Computed values

When an ordered alloy with Cd on 1 of 8 Al sites in AlN (space group P63mc) (wurtzite structure, neutral Al7CdN8 cell of symmetry P3m1, in tension along [0001], other stresses relaxed) is calculated with r2SCAN, the ΔV/V_0 at 1% tensile strain is 0.5 %, the ΔV/V_0 at 2.5% tensile strain is 1.2 %, the ΔV/V_0 at 5% tensile strain is 2.7 %, the ΔV/V_0 at 7.5% tensile strain is 4.4 %, the ΔV/V_0 at 10% tensile strain is 6.3 % and the ΔV/V_0 at 12.5% tensile strain is 8.3 %. When an ordered substitutional alloy with C occupying 1/16 of the Si sites in silicon (Si) (space group Fd-3m) (electrically neutral F-43m cell of Si15C, tensile test along [111], fully relaxed apart from the imposed strain) is calculated with r2SCAN (remark: the structure may change to another form before the highest stress), the ΔV/V_0 at 10.6% tensile strain is 7.6 %, the ΔV/V_0 at 11.2% tensile strain is 8.1 %, the ΔV/V_0 at 12.5% tensile strain is 9.0 %, the ΔV/V_0 at 15% tensile strain is 11.3 %, the ΔV/V_0 at 17.5% tensile strain is 13.6 % and the ΔV/V_0 at 18.8% tensile strain is 14.8 %.